Computed values

When CaZnAl (100) (Imm2) (6.8-Å-thick slab) is calculated with BLYP (remark: doubtful: it includes the strain energy of another functional's geometry), the surface energy γ is 0.84 J m-2.
When a Hf_Ba center (site 1 of 3) in Ba5Ta4O15 (P-3m1) (1 in every 5 substituted) is calculated with DFT (r2SCAN) (remark: doubtful), the ΔE_sub is 4.33 eV.
When a Ge_Sn center (next to 1 Pt and 1 Sn) in Sr3PtSn3 (P-1) (1 in every 12 substituted) is calculated with DFT-PBEsol, the ΔE_sub is 0.18 eV.
When a Sr_i^× center in SrSn2Se3 (P-3m1) (supercell size: 24 atoms) is calculated with DFT (r2SCAN), the maximum host-atom displacement is 3.281 angstrom.
We ran DFT (r2SCAN) on KTlCl2 (R-3m) and found that its calculated maximum bandgap in the neighbourhood of the Fermi energy is 4.138 eV and its calculated HOMO-LUMO gap is 4.138 eV.
We ran DFT (r2SCAN) on BaMg2Sn2 (100) (P4/nmm) (9.7-Å-thick slab) and found that its surface energy γ is 0.71 J m-2.
When Ag2Al3 (0001) (R-3m) (10.8-Å-thick slab) is calculated with hybrid DFT (HSE06), the calculated bandgap is 0.00 eV.
We ran DFT (r2SCAN) on Si substituting for Al (site 2 of 2) in BaAl4O7 (C2/c) (1 in 8) and found that its lattice constant a is 13.23 angstrom, its lattice constant b is 9.290 angstrom, its c-axis length is 5.619 angstrom, its mean dopant–neighbour distance over the 4 closest atoms is 1.647 angstrom and its relative change in volume per atom is 0.815 %.
We ran optB88-vdW on P substituting for Se in La4PtSeS2 (P2/m) (1 in 4) and found that its density of states within about 0.4 eV of the Fermi energy is 0.620 states/eV per atom.
We ran hybrid DFT (HSE06) on thortveitite-type Ca2As2O7 (C2/m) and found that its min. internuclear distance is 1.663 angstrom.
When a sheet of UO2Br (Cmcm) (1 layer) is calculated with rVV10, the mean nearest-neighbour distance is 2.334 angstrom, the thickness between the outermost atoms is 7.632 angstrom, the lattice constant a is 4.016 angstrom and the lattice constant b is 4.168 angstrom.
When In2CuGa (P4/mmm) is calculated with hybrid DFT (HSE06), the calculated bandgap is 0.00 eV.